Simulation summary

We ran HSE06 hybrid DFT on Rb3Y2ScSe6 (C2/m) and found that its calculated lowest direct bandgap is 3.16 eV, its calculated band gap including spin-orbit coupling is 2.45 eV and its calculated direct gap Eg,dir with spin-orbit coupling included is 3.13 eV.

We ran HSE06 hybrid DFT on cesium yttrium scandium telluride (Cs2YScTe4) (#10) and found that its calculated lowest direct bandgap is 1.71 eV, its calculated band gap including spin-orbit coupling is 1.40 eV and its calculated direct gap Eg,dir with spin-orbit coupling included is 1.40 eV.

When beta-YF3-type YbF3 is calculated with HSE06 hybrid DFT, the calculated lowest direct bandgap is 6.35 eV.

We ran HSE06 hybrid DFT on Cs3Tl2I3Br2 (#139) and found that its calculated lowest direct bandgap is 4.00 eV, its calculated band gap including spin-orbit coupling is 3.52 eV and its calculated direct gap Eg,dir with spin-orbit coupling included is 3.84 eV.

We ran HSE06 hybrid DFT on C7H6O4 (#2) and found that its calculated lowest direct bandgap is 3.36 eV and its calculated band gap including spin-orbit coupling is 3.36 eV.

We ran r2SCAN+rVV10 on cesium cadmium aluminum chloride (CsCdAlCl6) (#149) and found that its calculated lowest direct bandgap is 4.94 eV.

When strontium bismuth scandium oxide (SrBi2ScO6) (#146) is calculated with HSE06 hybrid DFT, the calculated lowest direct bandgap is 0.82 eV.

When aluminum tin tantalum oxide (AlSnTaO6) (#163) is calculated with HSE06 hybrid DFT, the calculated lowest direct bandgap is 4.68 eV, the calculated band gap including spin-orbit coupling is 4.37 eV and the calculated direct gap Eg,dir with spin-orbit coupling included is 4.68 eV.

When Rb4KNaBi2 intermetallic (#187) is calculated with HSE06 hybrid DFT, the calculated lowest direct bandgap is 0.37 eV and the calculated band gap including spin-orbit coupling is 0.00 eV.

When BaSrCdAsP (#36) is calculated with HSE06 hybrid DFT, the calculated lowest direct bandgap is 1.37 eV and the calculated band gap including spin-orbit coupling is 1.35 eV.

We ran HSE06 hybrid DFT on C5H6N6S4 (#2) and found that its calculated lowest direct bandgap is 3.53 eV and its calculated band gap including spin-orbit coupling is 3.43 eV.

We ran HSE06 hybrid DFT on AgPSe3F6 (C2/m) and found that its calculated lowest direct bandgap is 2.87 eV and its calculated band gap including spin-orbit coupling is 2.83 eV.